DFT results

## c-diindium trioxide, Mg-on-In substitution next to an In vacancy (MgIn–VIn), first In site 6-coordinate by O, mean 2.18 Å, second In site 6-coordinate by O, mean 2.19 Å, spin-only moments 2 μB (charge 0) and 1 μB (charge -1)
HSE06 results
remark: such values missed their lab check
ΔE_rel at q = 0, initial geometry q = -1: 1.29 eV

## monoclinic HfO2 (space group P21/c), Y on Hf's site next to interstitial H, net spin 0 μB at charge 0 and 1 μB at charge -1
DD-r²SCAN results
remark: one charge is never the lowest (negative U); from an extrapolated curve; such values missed their lab check
ΔE_rel at q = -1, initial geometry q = 0: 0.90 eV
Huang–Rhys factor on the q = -1 potential energy surface, starting from the q = 0 structure: 24

## w-aluminium nitride, C-on-Al substitution (CAl), total spin moment of 0 μB in the -1 charge state and 1 μB in the -2 charge state, with a metastable structure in the -1 charge state
HSE06 results
remark: it has rearranged away from the named sites; one charge is never the lowest (negative U); such values missed their lab check
ΔE_rel at q = -1, initial geometry q = -2: 1.65 eV

## alpha-aluminum(III) oxide, F-on-O substitution next to a H interstitial defect (F(O)–H(i)), total spin moment of 0 μB in the +2 charge state and 1 μB in the +1 charge state, with a metastable structure in the +2 charge state
HISS results
remark: one charge is never the lowest (negative U); the pair isn't bound at some charges; from an extrapolated curve; such values missed their lab check
ΔE_rel at q = +1, initial geometry q = +2: 4.54 eV